Computed values

crystal & space group & case & lab value & method & electron effective mass m* [m_e] \\
\hline
wurtzite ZnSe & P63mc & +0.75% biaxial strain in the (0001) plane & unstrained ZnSe (cubic, F-43m): electron mass 0.17 m_e & PBE & 0.09 \\
LaScAl2O6 & I-42m, No. 121 & - & - & r2SCAN & 1.29 \\
WSSe & - & 2D sheet, uniaxial ε = +2% along the shortest lattice translation & - & vdW-DF-C09 & 0.35 \\
Sc2AlN3 & Immm, No. 71 & - & - & mBJ & 0.43 \\
germanium diselenide & P6_222, No. 180 & - & - & r2SCAN+rVV10 & 0.09 \\
ordered Zr0.75Hf0.25O2 & P4/mmm, No. 123 & - & - & LDA & 0.77 \\
K6Cl5I & Cmmm & - & - & PBE+D3(BJ) & 0.42 \\
LuGaYN3 & Imm2, No. 44 & under 9 GPa & - & PBE & 0.33 \\